Compound, Symmetry, Case, Functional, Remark, Result
BiSbSTe2, C2/m, -, LDA, -, orientationally averaged effective hole mass (harmonic average) 0.394 m_e
mercury, -, "thin film exposing the (001) face, ≈8 Å thick, Hg → Zn substitution at the outermost Hg sites", r²SCAN, -, E_vac − EF 4.1 eV
rocksalt cadmium sulfide, Fm-3m, "Li(i)^×, supercell size: 32 atoms, chemical potential limit: Cd-rich", PBEsol, doubtful, defect formation enthalpy ΔHf -0.7 eV
ordered Si0.5Ge0.5, R3m, "V(Ge)^× (site 1 of 4), 32-atom simulation cell", PBE, -, calculated energy gap between occupied and unoccupied states 0.000 eV
NbTl3Se4, I-43m, -, PBE, -, length of lattice vector a 8.025 Å; mass per unit volume 6.567 g/cm3; avg. NN distance rNN 2.739 Å; average bond length from Nb to its 4 closest atoms 2.416 Å
LuNaO2(001) slab, I4_1/amd, thickness t = 10.1 Å, WC, doubtful: it includes the strain energy of another functional's geometry, γ_surf 1.0 J/m^2
B2AsSb(11-20) slab, R3m, thickness t = 7.1 Å, PBEsol, -, electron affinity χ 4.7 eV
lead selenite(001) slab, P2_1/m, thickness t = 12.8 Å, PBE, -, avg. NN distance rNN 1.885 Å; film thickness t from the outermost nuclear positions 11.11 Å; shortest nearest-neighbor distance 1.680 Å